First-principles data

crystal  system  theory  remark  isotropic ¹¹B hyperfine coupling a [MHz]  axial ¹¹B hyperfine coupling b (A∥ = a + 2b) [MHz]
hexagonal BN  C substitutional on N paired with a C substitutional on N, at the measured lattice, charge +1, spin 1/2, about C2v symmetry, nucleus: B with 3 N at 1.44 Å, 3.9 Å from the atom with the most spin  DFT-HSE06  in a test radical the isotropic part was over 25% off the all-electron value  -4.14  0.79